DFT results

An O atom (bonded to 3 In and 1 Ga; 3.96 Å from the defect) at interstitial H (charge -1; as a hydroxyl; nearest metals Ga at 2.4 Å, In at 2.5 Å, In at 2.7 Å, In at 2.9 Å and In at 3.0 Å) in amorphous oxide of In and Ga in the atomic ratio 2:1 was studied in DFT (r2SCAN) (remark: such values missed their lab check; a learned potential made the glass; the structure isn't a minimum in HSE06; it may ionize in a larger cell; metals trap two of the electrons, and in HSE06 such forms are almost never as stable as charge +1), where its quadrupole coupling C_Q of ¹⁷O equals 3.69 MHz and its field-gradient asymmetry η equals 0.24.
Within r²SCAN+rVV10, cation-codoped polar orthorhombic ZrO$_{2}$ containing Ge (6.25% of cation sites) and Sn (6.25% of cation sites) (stress-free, one quasi-random Zr28Ge2Sn2O64 cell) is found to have a mean Bader charge of Ge of 2.52 e, a mean Bader charge of Zr of 2.69 e, a mean Bader charge of Sn of 2.60 e and a mean Bader charge of O of -1.34 e.
Ti randomly substituted for W in WC (space group P$\bar{6}$m2, hexagonal) (11.8 per 100 lattice sites, or 24% of the W sites, atoms at rest, averaged over directions) was studied in LDA + Kubo-Greenwood on PBEsol geometries, where its residual resistivity equals 96.5 μΩ cm and its residual resistivity per defect concentration equals 8.2 μΩ cm per % of sites.
F incorporated on the O sublattice next to Zn incorporated on the Al sublattice in α-Al$_{2}$O$_{3}$ (space group R$\bar{3}$c, rhombohedral) (charge +1, spin 1/2, about C1 symmetry) was studied in r²SCAN on HSE06 geometries, where its net spin on all the Al atoms equals -0.02 electrons, its net spin on all the F atoms equals 0.00 electrons, its net spin on all the O atoms equals 0.97 electrons and its net spin on all the Zn atoms equals 0.05 electrons.